First-principles data

compound & system & theory & remark & energy relative to the polar phase [meV per 4-atom cell] \\
\hline
single-layer GeS with the SnS-type structure & at +4% biaxial strain, in a form with the polar displacement turned along the zigzag axis, on the polar form's lattice & r2SCAN+rVV10 & not checked against measurements & 949.49 \\
single-layer GeSe with the SnS-type structure & at -4% biaxial strain, in a form with the cell's two metals shifted opposite ways, on the polar form's lattice & r2SCAN+rVV10 & not checked against measurements; the gap closes away from the polar form, so it's sensitive to the k-mesh & 215.08 \\
single-layer SnTe with the SnS-type structure & εxx = εyy = +1%, non-polar configuration with a and b of the polar phase & HSE06 on r2SCAN+rVV10 geometries & not checked against measurements & 30.95 \\
an SnS-type monolayer of SnSe & at -1% biaxial strain, in a form with no polar shift, on the polar form's lattice & HSE06 on r2SCAN+rVV10 geometries & not checked against measurements & 49.07 \\
2D SnS (monolayer, SnS prototype) & at +2% strain along the armchair axis with the other axis held, in a form with no polar shift, on the polar form's lattice & r2SCAN & not checked against measurements & 307.55 \\